Simulation summary

When a neutral S vacancy (Vac_S) (site 6 of 8) in V2WTaS8 (space group P3m1) (36-atom supercell, elemental reference states) is calculated with r2SCAN+D3(BJ) (remark: doubtful: it includes the strain energy of another functional's geometry), the formation energy is 1.6 eV.
We ran r²SCAN on a neutral Sc-on-Pt antisite defect (ScPt) in Pd2PtSc5 (space group Fmmm) (32-atom supercell, elemental reference states) and found that its formation energy is 3.7 eV.
When a neutral W vacancy in Nb2WCrC2 (space group P4mm) (24-atom cell, from the pure elements) is calculated with r²SCAN, the formation energy is 3.1 eV.
When a neutral Bi interstitial in Pd6AgBi (space group P4/mmm) (32-atom cell, from the pure elements) is calculated with r2SCAN+SOC (remark: doubtful: it includes the strain energy of another functional's geometry), the formation energy is 3.4 eV.
When a neutral Pd vacancy (VPd) in PtPdGe (space group P31m) (27-atom supercell, elemental reference states) is calculated with r²SCAN, the formation energy is 0.9 eV.
When a neutral Sb vacancy (8-fold site) in RbMg4Sb3 (space group R-3m) (32-atom cell, from the pure elements) is calculated with optB88-vdW (remark: doubtful: it includes the strain energy of another functional's geometry), the formation energy is 3.0 eV.
We ran GGA-PBEsol on a neutral Pb-on-Sn antisite defect (PbSn) in SnCdPb2Se4 (space group R-3m) (32-atom supercell, elemental reference states) and found that its formation energy is -0.2 eV.
We ran r²SCAN on a neutral As interstitial (As_i) in La4AsTe7 (space group P-4m2) (24-atom supercell, elemental reference states) (remark: doubtful: the cell's symmetry or starting geometry may have kept it from a lower structure) and found that its formation energy is 3.3 eV.
We ran vdW-DF on a neutral Br vacancy (site 3 of 3) in K2Li3Br5 (space group C2/m) (30-atom cell, from the pure elements) (remark: doubtful: it includes the strain energy of another functional's geometry) and found that its formation energy is 5.1 eV.
We ran HSE on a neutral Rh interstitial (Rh_i) in RhLiSe2 (space group P-3m1) (36-atom supercell, elemental reference states) (remark: doubtful: it includes the strain energy of another functional's geometry) and found that its formation energy is 2.2 eV.
When a neutral Al-on-Ge antisite defect (AlGe) in Al3CuZr3Ge2 (space group P-62m) (27-atom supercell, elemental reference states) is calculated with HSE (remark: doubtful: it includes the strain energy of another functional's geometry), the formation energy is 0.6 eV.
When a neutral F vacancy (VF) (site 3 of 6) in Bi2BaF12 (space group P-1) (30-atom supercell, elemental reference states) is calculated with HSE06+D3(BJ) (remark: doubtful: it includes the strain energy of another functional's geometry), the formation energy is 2.0 eV.
We ran r2SCAN+SOC on a neutral Y vacancy (11-fold site) in Y6RuSb2 (space group P-62m) (27-atom cell, from the pure elements) (remark: doubtful: it includes the strain energy of another functional's geometry) and found that its formation energy is 1.7 eV.
We ran GGA-PBEsol on neutral interstitial Ar (Ar_i) in ordered ZrTiGe0.5Si0.5 (space group P4mm) (24-atom supercell, elemental reference states) and found that its formation energy is 6.9 eV.
When a neutral Sc interstitial (Sc_i) in ordered Sc3Ga0.25Al0.75 (space group P4/mmm) (32-atom supercell, elemental reference states) is calculated with r2SCAN+SOC (remark: doubtful: it includes the strain energy of another functional's geometry), the formation energy is 3.3 eV.
When a neutral Ge-on-Si antisite (site 6 of 9) in Sn2GeSi9 (space group P1) (24-atom cell, from the pure elements) is calculated with SevenNet-0 (machine-learned potential), the formation energy is 0.0 eV.
We ran GGA-PBEsol on a neutral O vacancy (next to 2 Bi and 1 In) in InBiO4 (space group P2/c) (24-atom cell, from the pure elements) and found that its formation energy is 1.7 eV.
When a neutral Ni-on-Pd antisite (next to 4 Fe, 6 Ni and 2 Pd) in Fe2Pd3Ni3 (space group Pmmm) (32-atom cell, from the pure elements) is calculated with GGA-PBEsol, the formation energy is 0.1 eV.
We ran GGA-PBEsol on a neutral S vacancy (VS) (site 2 of 3) in Cd6S5Se (space group C2) (36-atom supercell, elemental reference states) (remark: doubtful: it relaxed to a cell whose proportions differ from the given one's by over 8%) and found that its formation energy is 2.7 eV.
We ran r²SCAN on a neutral B vacancy (site 1 of 2) in YbAl3B4O12 (space group R32) (40-atom cell, from the pure elements) and found that its formation energy is 11.6 eV.
When a neutral Pd vacancy (VPd) in PdCa2H4 (space group I4/mmm) (35-atom supercell, elemental reference states) is calculated with GGA-PBEsol, the formation energy is 1.7 eV.
When a neutral Ti vacancy (VTi) (next to 3 S and 3 Se) in SnTiS3Se (space group P3m1) (36-atom supercell, elemental reference states) is calculated with r2SCAN+rVV10 (remark: doubtful: it includes the strain energy of another functional's geometry), the formation energy is 5.7 eV.
When neutral interstitial H (H_i) in AA-stacked graphite (C) (72-atom supercell, elemental reference states) is calculated with r2SCAN+rVV10, the formation energy is 2.7 eV.
We ran GGA-PBEsol on a neutral Sn interstitial in CuSnSbSe3 (space group P21/m) (24-atom cell, from the pure elements) and found that its formation energy is 0.9 eV.
When a neutral Tl interstitial (Tl_i) in RhTlAgF6 (space group P312) (27-atom supercell, elemental reference states) is calculated with GGA-PBEsol, the formation energy is -1.6 eV.
We ran PET-MAD-S 1.6 (machine-learned potential) on a neutral In-on-Au antisite defect (InAu) (next to 4 Ag and 4 In) in In4Ag2Au3 (space group P3m1) (36-atom supercell, elemental reference states) and found that its formation energy is 0.3 eV.
When a neutral W vacancy (VW) in WNbS4 (space group P1) (36-atom supercell, elemental reference states) is calculated with PET-OMat-S (machine-learned potential) (remark: doubtful: it includes the strain energy of another functional's geometry), the formation energy is 6.1 eV.
When a neutral H interstitial in Mo3ReS4Se4 (space group Pmm2) (24-atom cell, from the pure elements) is calculated with SCAN (remark: doubtful: it includes the strain energy of another functional's geometry), the formation energy is 1.4 eV.
We ran vdW-DF3-opt1 on neutral interstitial N (N_i) in Nb2Y2C3 (space group P-1) (35-atom supercell, elemental reference states) (remark: doubtful: it includes the strain energy of another functional's geometry) and found that its formation energy is -2.9 eV.
We ran MACE-MPA-0 (machine-learned potential) on a neutral Ge interstitial in SrMgZn2Ge2 (space group P-3m1) (24-atom cell, from the pure elements) and found that its formation energy is 2.0 eV.
We ran r²SCAN on a neutral Ag-on-Sc antisite defect (AgSc) in SnAg2Sc2S6 (space group C2/m) (33-atom supercell, elemental reference states) and found that its formation energy is 6.1 eV.
We ran r2SCAN+rVV10 on a neutral Bi interstitial (Bi_i) in BiRhBaO6 (space group P312) (27-atom supercell, elemental reference states) and found that its formation energy is -1.9 eV.